Calculated properties

1. gaseous AsO2I, name: iododioxoarsenic: binary-encounter-Bethe (BEB) theory on G0W0 levels//ωB97X-D3(BJ) (remark: not checked against measurements) electron-impact ionization rate constant (Maxwellian EEDF, T_e = 2 eV) 2.1e-16 m³/s, electron-impact ionization rate constant (Maxwellian EEDF, T_e = 3 eV) 2e-15 m³/s, electron-impact ionization rate constant (Maxwellian EEDF, T_e = 5 eV) 1.4e-14 m³/s, electron-impact ionization rate constant (Maxwellian EEDF, T_e = 10 eV) 7.5e-14 m³/s
2. ferroelectric orthorhombic hafnium(IV) oxide, Hf-site Zr next to Hf-site Ta, charge -1, spin 1, about C1 symmetry, nucleus: Zr with 7 O at 2.06 to 2.32 Å, part of the defect, 3.34 Å from the atom with the most spin: DD-PBE0 on HSE06 geometries (remark: the electron may be partly the host's own) net spin within the atom's Voronoi cell 0.058 electrons
3. monoclinic ZrO2 [P21/c], Ge on Zr's site next to Ge on Zr's site, charge +1, spin 1/2, about Ci symmetry, nucleus: Zr with 7 O at 2.02 to 2.72 Å, 2.72 Å from the atom with the most spin, mean of 2 alike: PBEsol on HSE06 geometries ⁹¹Zr nuclear quadrupole coupling constant (NQCC) -54.6 MHz, net spin within the atom's Voronoi cell -0.001 electrons
4. O vacancy near the SiO2/4H-SiC(1-100) interface, 0.4 Å into the amorphous SiO2 from interface 1, at a site bonded to 2 Si: HSE06 (remark: one site in one model; a metastable level; this method missed its lab check; includes rebonding) optical charge-transition level from charge +1 to 0, relative to the 4H-SiC VBM 1.32 eV, Franck-Condon relaxation energy in charge state 0 after the vertical transition from +1 1.21 eV, mass-weighted atomic displacement on charge capture or emission, ΔQ (+1/0) 2.5 amu^½ Å
5. Ru(0001) surface with a 1/4 ML p(2×2) oxygen adlayer in hcp hollow sites, C atom (bonded to 3 H and C; C-C 1.53 Å) of intact adsorbed ZnEt2, coverage 0.57 per nm²: RPBE ΔSCF on r2SCAN+rVV10 geometries (remark: its lab check passed, but had no case like this; at best metastable, as a reacted form is lower) C 1s core-level binding energy relative to E_F (calibrated against one experimental peak) 284.17 eV
6. reaction Si3H8* → SiH3SiHSiH3* + H* on Si-terminated NiSi2(111) precovered with 7.8 CO per nm², 1.15 nm² cell: harmonic transition-state theory on RPBE//rev-vdW-DF2 (remark: the surface itself rearranges; the layer rearranges into a lower form than its reference; an adsorbed state may be short-lived; the layer has a lower arrangement that the search missed; counts from the reactant's rearranged layer; the top may be too high, as its layer is in a higher form than the reactant's; the layer is metastable; the reactant is unbound in this method, so this means little) log₁₀ of the forward rate constant k_f (s⁻¹) at 200 °C -1.2, log₁₀ of the forward rate constant k_f (s⁻¹) at 300 °C 1.0, log₁₀ of the forward rate constant k_f (s⁻¹) at 400 °C 2.6
7. reaction SiH3N(CH3)2* → N(CH3)2* + SiH3* on Si-terminated tetragonal MoSi2(112) precovered with 5.6 I per nm², 1.24 nm² cell: rev-vdW-DF2 (remark: the surface itself rearranges; the layer rearranges into a higher form than its reference, and a lower one may exist; the search may have missed a lower arrangement of the layer) length of the breaking N-Si bond in the transition state 2.33 angstrom, magnitude of the TS imaginary frequency with the slab atoms held fixed 136 cm⁻¹, total net Bader charge of the adsorbed species in the TS geometry -0.56 e, ΔE_ZPE‡ for the forward reaction -0.05 eV
8. zinc-blende CdTe [F-43m], Y on Cd's site: DD-RSH-CAM (remark: this method missed its lab check) highest thermodynamically stable charge state 1 e, minimum stable charge q_min 0.00 e
9. ordered Hf0.5Zr0.5O2 [Pc, No. 7], Hf-site W next to Hf-site Si, polar orthorhombic phase, Hf and Zr in alternate (001) planes, charge 0, spin 1, about C1 symmetry, nucleus: Zr with 7 O at 2.11 to 2.30 Å, 3.36 Å from the atom with the most spin: PBEsol on HSE06 geometries (remark: hardly checked against measurements for such a metal; the isotropic part lacks core polarization) b(⁹¹Zr) (axial hf coupling, A∥ = a + 2b) -0.56 MHz
10. F on O's site in amorphous Ga-Zn oxide (Ga:Zn = 2:1), mean over sites: DD-PBE0 + transition-state theory with r2SCAN prefactors (remark: a learned potential made the glass; not checked against measurements; a lower hop is often missed; one hop doesn't show how mobile it is) log10 of the F hopping rate in s⁻¹ over the lowest barrier, charge state +1, at 100 °C -8.6, log10 of the F hopping rate in s⁻¹ over the lowest barrier, charge state +1, at 250 °C -2.4, log10 of the F hopping rate in s⁻¹ over the lowest barrier, charge state +1, at 400 °C 1.0
11. beta-Ga2O3 [C2/m], Be on Ga's site next to Ti on Ga's site, charge +1, spin 1/2, on the Ga site with 4 O at a mean 1.84 Å and the Ga site with 6 O at a mean 2.00 Å, about Cs symmetry, nucleus: Be with 4 O at 1.59 to 1.92 Å, part of the defect, 1.92 Å from the atom with the most spin: HSE06 PAW-sphere p spin population of the atom -0.005 electrons
12. protonolysis reaction NbCl5(g) + PH3(g) → Nb(PH2)Cl4(g) + HCl(g): transition-state theory with Eckart tunneling on r2SCAN-D4//ωB97X-D3(BJ) (remark: the same calculation in ωB97M-V missed its lab check on rates) log₁₀ of the second-order rate constant (cm³ molecule⁻¹ s⁻¹) in the infinite-pressure limit at 100 °C -24.4, log₁₀ of the second-order rate constant (cm³ molecule⁻¹ s⁻¹) in the infinite-pressure limit at 200 °C -22.0, log₁₀ of the second-order rate constant (cm³ molecule⁻¹ s⁻¹) in the infinite-pressure limit at 300 °C -20.4, log₁₀ of the second-order rate constant (cm³ molecule⁻¹ s⁻¹) in the infinite-pressure limit at 400 °C -19.3